Calculated properties

DFT-PBEsol gives tetragonal LaOCl in P4/nmm (at a pressure of 3 GPa) a lattice constant a of 4.032 Å, a lattice constant c of 6.735 Å, a density of 5.773 g/cm³, a mean distance to the nearest neighbour of 2.578 Å, a shortest distance from Cl to its first shell of neighbours of 3.032 Å and a longest distance from Cl to its first shell of neighbours of 3.344 Å. As measured, LaOCl (P4/nmm) at ambient pressure has a density of 5.41 g/cm³. As measured, LaOCl (PbFCl type, P4/nmm) at ambient pressure has a = 4.109, c = 6.865 Å.
DFT-PBEsol predicts that rocksalt RbI in Fm3̄m has a lattice constant a of 7.300 Å, a density of 3.626 g/cm³, a mean distance to the nearest neighbour of 3.650 Å and a mean distance from Rb to its 6 nearest neighbours of 3.650 Å. In experiments on it, a = 7.33 Å (rock salt, 298 K) and the density is 3.55 g/cm³ (NaCl type).